Simulation summary

Calculations on CrSbSe4 (C2/m) with r²SCAN+rVV10 (remark: the magnetic order is undecided) yield a largest atomic moment of 2.81 μB, a magnetisation of 0.23 T, a size of the spin polarisation at Fermi level of 9 % and a lead of parallel spins over the best other order of -1 meV per magnetic atom.
Calculations on V3NiB5 (Cmcm) with r2SCAN (remark: the magnetic order is undecided) yield a largest atomic moment of 0.15 μB, a magnetisation of 0.03 T, a size of the spin polarisation at Fermi level of 14 % and a lead of parallel spins over the best other order of -0.2 meV per magnetic atom.
Calculations on VTlRbO3 (P21/m, No. 11) with r²SCAN+U (remark: the magnetic order is undecided) yield a largest atomic moment of 0.72 μB, a magnetisation of 0.10 T and a lead of parallel spins over the best other order of 0.0 meV per magnetic atom.
Calculations on TaNi16Mg15Cu3Li3O38 (R3, No. 146) with r²SCAN+U yield a largest atomic moment of 1.68 μB, a magnetisation of 0.02 T and a lead of parallel spins over the best other order of -86 meV per magnetic atom.